Computed values

formula	symmetry	system	method	remark	result
delta-Sb₂Te	-	biaxial ε∥ = +1%, (0001) plane	PBE+D3(BJ)	doubtful	electronic DOS in a window of about ±0.2 eV centered on the Fermi energy 0.080 states/eV per atom
Zr₂PtNi	Amm2	biaxial ε∥ = -0.75%, (001) plane	GGA-PBEsol	-	electronic DOS in a window of about ±0.2 eV centered on the Fermi energy 0.593 states/eV per atom; average electron speed at the Fermi level 3.493 10⁵ m/s; total energy per atom referenced to zero strain 1.656 meV per atom; mean in-plane stress (negative in compression) -1.990 GPa
CdMn₃Te₄	P3̄m1	-	GGA-PBEsol	not the ground state	electronic DOS in a window of about ±0.2 eV centered on the Fermi energy 0.773 states/eV per atom; DOS spin polarization near EF -24.70 %; largest local magnetic moment (spin contribution) 3.672 Bohr magnetons
ZnBiF₆	R3̄	-1.2% uniaxial deformation along [0001]	GGA-PBEsol	-	electronic DOS in a window of about ±0.2 eV centered on the Fermi energy 0.241 states/eV per atom; total energy per atom referenced to zero strain 0.354 meV per atom; uniaxial tensile stress (negative in compression) -0.455 GPa
B20 PtAl	-	pressurized to 12 GPa	r2SCAN meta-GGA	doubtful	electronic DOS in a window of about ±0.2 eV centered on the Fermi energy 0.137 states/eV per atom
PtPdSi	P-62m	-	DFT-LDA	-	electronic DOS in a window of about ±0.2 eV centered on the Fermi energy 0.177 states/eV per atom
ScAuP	P-62m	-	GGA-PBE	-	electronic DOS in a window of about ±0.2 eV centered on the Fermi energy 0.863 states/eV per atom
Mo₂Co	Fm3̄m	pressurized to 3 GPa	GGA-PBE	-	electronic DOS in a window of about ±0.2 eV centered on the Fermi energy 1.227 states/eV per atom; average electron speed at the Fermi level 3.458 10⁵ m/s